First-principles data

B-Ta2O5 (C2/c, monoclinic), calcium substitutional on tantalum (Ca_Ta) / DFT (r2SCAN) / unpaired electron count at charge -1: 0.0 / unpaired electron count at charge -2: 1 / unpaired electron count at charge -3: 0.0
argutite (GeO2), nitrogen in an interstitial position (N_i) / DFT (r2SCAN) (remark: the spin is unsure; a lower state may be missing) / unpaired electron count at charge +1: 0.0 / unpaired electron count at charge 0: 1 / unpaired electron count at charge -1: 0.0 / on-site magnetic moment of N in the 0 charge state, integrated over the PAW sphere: 0.47 μB
rhombohedral GaInZnO4 (R3m, rhombohedral), manganese in an interstitial position (Mn_i) / DFT (r2SCAN) (remark: a lower state may be missing) / unpaired electron count at charge +2: 5 / on-site magnetic moment of Mn in the +2 charge state, integrated over the PAW sphere: 4.42 μB
4H-SiC, rhenium substitutional on carbon (Re_C), 2a site, CN = 4 (Si), d_avg = 1.89 Å / DFT (r2SCAN) (remark: the spin is unsure) / unpaired electron count at charge +3: 0.0 / unpaired electron count at charge +2: 1 / unpaired electron count at charge +1: 2 / unpaired electron count at charge 0: 1 / unpaired electron count at charge -1: 0.0 / on-site magnetic moment of Re in the +2 charge state, integrated over the PAW sphere: 0.60 μB
zircon (ZrSiO4), titanium substitutional on zirconium (Ti_Zr) / DFT (r2SCAN) (remark: the spin is unsure) / unpaired electron count at charge 0: 0.0 / unpaired electron count at charge -1: 1 / unpaired electron count at charge -2: 2 / on-site magnetic moment of Ti in the -1 charge state, integrated over the PAW sphere: 0.92 μB / on-site magnetic moment of Ti in the -2 charge state, integrated over the PAW sphere: 1.55 μB
monoclinic Al7BN8 (Cm, monoclinic), sodium in an interstitial position (Na_i), chemically ordered alloy / DFT (r2SCAN) (remark: a lower state may be missing) / unpaired electron count at charge +1: 0.0 / unpaired electron count at charge 0: 1 / on-site magnetic moment of Na in the 0 charge state, integrated over the PAW sphere: 0.01 μB
anatase TiO2 (I41/amd, tetragonal), fluorine in an interstitial position (F_i) / DFT (r2SCAN) (remark: the spin is unsure; a lower state may be missing) / unpaired electron count at charge -1: 0.0
tetragonal ordered Ge0.25Si0.75 (P-4m2, tetragonal), lithium substitutional on silicon (Li_Si), ordered alloy, 2g site coordinated by 2 Si and 2 Ge, mean distance 2.38 Å / DFT (r2SCAN) (remark: the spin is unsure) / unpaired electron count at charge 0: 1 / unpaired electron count at charge -2: 1 / on-site magnetic moment of Li in the 0 charge state, integrated over the PAW sphere: 0.05 μB / on-site magnetic moment of Li in the -2 charge state, integrated over the PAW sphere: 0.03 μB
orthorhombic ordered Hf0.5Zr0.5O2 (Cmmm, orthorhombic), chromium substitutional on hafnium (Cr_Hf) / DFT (r2SCAN) / unpaired electron count at charge +2: 0.0 / unpaired electron count at charge +1: 1 / unpaired electron count at charge 0: 2 / unpaired electron count at charge -1: 3 / unpaired electron count at charge -2: 4 / unpaired electron count at charge -3: 5
alpha-AlF3 (R-3c), interstitial Cu / DFT (r2SCAN) (remark: the spin is unsure; a lower state may be missing) / unpaired electron count at charge +2: 1 / unpaired electron count at charge +1: 0.0 / unpaired electron count at charge 0: 1 / unpaired electron count at charge -1: 0.0 / on-site magnetic moment of Cu in the +2 charge state, integrated over the PAW sphere: 0.81 μB / on-site magnetic moment of Cu in the 0 charge state, integrated over the PAW sphere: 0.33 μB
GaAs, gold substitutional on gallium (Au_Ga) / DFT (r2SCAN) (remark: the spin is unsure) / unpaired electron count at charge -1: 1 / unpaired electron count at charge -2: 0.0 / on-site magnetic moment of Au in the -1 charge state, integrated over the PAW sphere: 0.15 μB
monoclinic ordered Sc0.125Al0.875N (Cm, monoclinic), indium substitutional on aluminum (In_Al), alloy with ordered site occupancy, 2a crystallographic site with 4 adjacent nitrogen atoms, 1.91 Å away on average / DFT (r2SCAN) / unpaired electron count at charge 0: 0.0 / unpaired electron count at charge -1: 1 / unpaired electron count at charge -2: 0.0 / on-site magnetic moment of In in the -1 charge state, integrated over the PAW sphere: 0.15 μB
trigonal Te (P3121, trigonal), silicon in an interstitial position (Si_i) / r2SCAN+rVV10 (remark: a lower state may be missing; the spin is unsure) / unpaired electron count at charge +2: 0.0 / unpaired electron count at charge +1: 1 / unpaired electron count at charge 0: 0.0 / on-site magnetic moment of Si in the +1 charge state, integrated over the PAW sphere: 0.02 μB
GaN, rhodium substitutional on gallium (Rh_Ga) / DFT (r2SCAN) (remark: the spin is unsure) / unpaired electron count at charge +2: 0.0 / unpaired electron count at charge +1: 1 / unpaired electron count at charge 0: 2 / unpaired electron count at charge -1: 3 / on-site magnetic moment of Rh in the +1 charge state, integrated over the PAW sphere: 0.58 μB / on-site magnetic moment of Rh in the 0 charge state, integrated over the PAW sphere: 1.26 μB
InP, platinum substitutional on indium (Pt_In) / r2SCAN+rVV10 (remark: the spin is unsure) / unpaired electron count at charge +1: 0.0 / unpaired electron count at charge 0: 1 / unpaired electron count at charge -2: 1 / on-site magnetic moment of Pt in the 0 charge state, integrated over the PAW sphere: 0.30 μB / on-site magnetic moment of Pt in the -2 charge state, integrated over the PAW sphere: 0.32 μB
AlSb, chromium substitutional on aluminum (Cr_Al) / r2SCAN+rVV10 / unpaired electron count at charge +1: 2 / unpaired electron count at charge 0: 3 / unpaired electron count at charge -1: 4 / unpaired electron count at charge -2: 5 / on-site magnetic moment of Cr in the +1 charge state, integrated over the PAW sphere: 3.04 μB / on-site magnetic moment of Cr in the 0 charge state, integrated over the PAW sphere: 3.21 μB